We ran PBEsol ΔSCF on r²SCAN+rVV10 geometries on a surface Rh atom (bonded to 9 Rh, and to Cl of the adsorbate; 0.1 Å above the adsorbate-free surface's top heavy atom; one of 2 alike) beside intact adsorbed GaCl3 on clean Rh(111) (θ = 1.01 nm⁻²) (remark: its lab check passed, but had no case like this; at best metastable, as a reacted form is lower) and found that its BE(Rh 3d5/2) relative to the Fermi edge with single-line experimental calibration is 307.01 eV and its Rh 3d5/2 relative binding energy (substrate line set to zero) is -0.20 eV.